{"formula": "CaHgZn2O4", "sg": "I-42m", "xc": "r²SCAN", "ρ_calc [g/cm³]": 6.30, "decomposition energy (negative if stable) [meV/atom]": 170, "cohesive energy (E_coh) [eV atom⁻¹]": 3.70}